According to DFT (PBEsol), orthorhombic RhAsTe in Pmn2$_1$ has an energy of formation of -0.5 eV per atom.

According to DFT (r2SCAN), Ga7P3Bi3Sb in R3m has an energy of formation of -0.1 eV per atom.

At the WC level, orthorhombic HfWO$_4$ in Cmmm (remark: doubtful: it includes the strain energy of another functional's geometry) shows an energy of formation of -2.5 eV per atom.

According to hybrid DFT (HSE06), trigonal Nb$_4$V$_2$Mo$_3$ in P-3m1 (remark: doubtful: it includes the strain energy of another functional's geometry) has an energy of formation of -0.1 eV per atom.

According to DFT (PBEsol), CuSi2P3 in Imm2 has an energy of formation of -0.2 eV per atom.

According to vdW-DF3-opt1, Ga2AlPTe3 in Cm has an energy of formation of -0.3 eV per atom.

According to DFT (PBEsol), CsNa2Sb in R3m has an energy of formation of -0.4 eV per atom.

At the BEEF-vdW level, ScZnInO4 in Imma shows an energy of formation of -2.3 eV per atom.

According to PET-MAD-S 1.6 (machine-learned potential), Li2CdSiSe2STe in Cm has an energy of formation of -0.9 eV per atom.

According to DFT (PBEsol), tetragonal ordered Mg$_{0.5}$Zn$_{0.5}$SnAs$_2$ in I-4 has an energy of formation of -0.2 eV per atom.

At the DFT (r2SCAN) level, orthorhombic Li$_2$GeTe$_3$ in Imm2 shows an energy of formation of -0.6 eV per atom.

At the BLYP level, tetragonal AgCu$_2$Ga in P4/mmm shows an energy of formation of 0.1 eV per atom.

At the DFT (r2SCAN) level, MgAc2O4 in I4/mmm shows an energy of formation of -3.4 eV per atom.

According to r2SCAN+SOC, wurtzite BAs in P63mc (remark: doubtful: it includes the strain energy of another functional's geometry) has an energy of formation of -0.1 eV per atom.

According to DFT (PBEsol), Na2CdBr4 in Cmmm has an energy of formation of -1.4 eV per atom.

According to BLYP, cubic Cs$_2$RbIrO$_6$ in Fm-3m (remark: doubtful: it includes the strain energy of another functional's geometry) has an energy of formation of -1.1 eV per atom.

According to BEEF-vdW, CaPt3B in P4mm has an energy of formation of -0.7 eV per atom.

At the optPBE-vdW level, TaAg2 in Cmcm shows an energy of formation of 0.4 eV per atom.

According to HSE06+D3(BJ), rhombohedral YGaSe$_3$ in R3m (remark: doubtful: it includes the strain energy of another functional's geometry) has an energy of formation of -1.4 eV per atom.

At the hybrid DFT (HSE06) level, cubic Hf$_2$RuRh in Fm-3m (remark: doubtful: it includes the strain energy of another functional's geometry) shows an energy of formation of -1.0 eV per atom.

At the PET-MAD-S 1.6 (machine-learned potential) level, rhombohedral Sr$_2$Y in R-3m shows an energy of formation of 0.2 eV per atom.

According to DFT (PBEsol), monoclinic SnPbScI$_7$ in Cm has an energy of formation of -1.0 eV per atom.

At the DFT (PBEsol) level, tetragonal CaZn$_2$GeSi in I-4m2 shows an energy of formation of -0.3 eV per atom.

According to DFT (LDA), cubic TiCoCuIn in F-43m has an energy of formation of -0.2 eV per atom.

At the DFT (LDA) level, orthorhombic CsNa$_2$Bi in Pmmn shows an energy of formation of -0.4 eV per atom.

According to RPA@r2SCAN, orthorhombic TaV$_2$C$_2$ in Immm has an energy of formation of -0.6 eV per atom.

At the PET-OMat-S (machine-learned potential) level, Ga2AlBSb4 in P3m1 shows an energy of formation of 0.1 eV per atom.

At the r2SCAN+SOC level, orthorhombic ordered Ta$_{0.25}$Nb$_{0.75}$Mo in Pmmm shows an energy of formation of -0.2 eV per atom.

At the MACE-MPA-0 (machine-learned potential) level, rhombohedral Lu$_2$PtAl$_3$ in R-3m shows an energy of formation of -0.8 eV per atom.

According to DFT (PBEsol), Al2SnTe in I-42d has an energy of formation of -0.1 eV per atom.

At the PET-MAD-S 1.6 (machine-learned potential) level, LiBrF4 in I-4 (remark: doubtful: it relaxed to a cell whose proportions differ from the given one's by over 8%) shows an energy of formation of -1.7 eV per atom.

At the MACE-MPA-0 (machine-learned potential) level, trigonal Hf$_2$Ti$_2$P in P-3m1 shows an energy of formation of -0.3 eV per atom.